DFT results

r2SCAN run on Cu2Ag2AuZn2 (space group C2/m, #12) finished: real part ε1 of the complex permittivity for 633 nm light = -18, imaginary part of the dielectric function at 633 nm = 3.6
r2SCAN run on Tb2ReB6 (space group Pbam, #55) finished: real part ε1 of the complex permittivity for 633 nm light = 10, imaginary part of the dielectric function at 633 nm = 12